We ran HSE on trigonal BaSi₂SrZn₂ [P3̄m1] and found that its bulk modulus is 49 GPa. When Sc4In2N [I4/mmm] is calculated with LDA (VWN), the density of states within about 0.2 eV of the Fermi level is 0.737 states/eV per atom. We ran PBEsol on HSE06 bands with spin–orbit coupling on tetragonal Si₇Sn [P4̄m2] and found that its electron mobility at 300 K (mean over directions) is 721.7 cm²/(V s), its electron mobility at 300 K (in the basal plane) is 1027 cm²/(V s), its electron mobility at 300 K (along c) is 110.2 cm²/(V s), its hole mobility at 300 K (mean over directions) is 2641 cm²/(V s), its hole mobility at 300 K (in the basal plane) is 2783 cm²/(V s) and its hole mobility at 300 K (along c) is 2356 cm²/(V s). We ran LDA on trigonal MoO₆RbTe [P312] (+1% uniaxial strain along [0001], other dimensions held) and found that its calculated band gap is 0.00 eV. We ran GGA-PBEsol on rhombohedral As₂BaO₁₁Ta₂ [R3̄m] and found that its volume is 15.5 Å³/atom. When rhombohedral CdHgSe₅Zn₃ [R3m] is calculated with PET-OMAD-S (machine-learned potential), the bulk modulus is 56 GPa. We ran HSE on CsRbHgGeSe4 [I222] and found that its volume is 32.4 Å³/atom. We ran r²SCAN on Ca2ThS4 [Cmmm] and found that its static dielectric constant is 11.1.